Simulation summary

gaseous BH2(CF3), name: (trifluoromethyl)borane; binary-encounter-Bethe (BEB) theory on G0W0 levels//ωB97X-D3(BJ) (remark: not checked against measurements); energy of the electron-impact ionisation cross-section maximum 104 eV
gaseous i-C3F7CN, name: heptafluoroisobutyronitrile; binary-encounter-Bethe (BEB) theory on G0W0 levels//ωB97X-D3(BJ) (remark: not checked against measurements); energy of the electron-impact ionisation cross-section maximum 114 eV
gaseous S(OiPr)2, name: diisopropoxosulfur; binary-encounter-Bethe (BEB) theory on Hartree-Fock orbitals with an ωB97M-V threshold (remark: not checked against measurements); energy of the electron-impact ionisation cross-section maximum 80 eV
gaseous InCl(NMe2)2, name: chlorobis(dimethylamido)indium; binary-encounter-Bethe (BEB) theory on G0W0 levels//ωB97X-D3(BJ) (remark: not checked against measurements); energy of the electron-impact ionisation cross-section maximum 74 eV
gaseous SbCl3(OMe2), name: trichloro(dimethyl ether)antimony; binary-encounter-Bethe (BEB) theory on G0W0 levels//ωB97X-D3(BJ) (remark: not checked against measurements); energy of the electron-impact ionisation cross-section maximum 69 eV
gaseous AsHF, name: fluorohydridoarsenic; binary-encounter-Bethe (BEB) theory on G0W0 levels//ωB97X-D3(BJ) (remark: not checked against measurements); energy of the electron-impact ionisation cross-section maximum 76 eV
gaseous SnEt3Cl, name: chlorotriethyltin; binary-encounter-Bethe (BEB) theory on G0W0 levels//ωB97X-D3(BJ) (remark: not checked against measurements); energy of the electron-impact ionisation cross-section maximum 68 eV
gaseous AlMe(SMe), name: (methanethiolato)(methyl)aluminium; binary-encounter-Bethe (BEB) theory on G0W0 levels//ωB97X-D3(BJ) (remark: not checked against measurements); energy of the electron-impact ionisation cross-section maximum 60 eV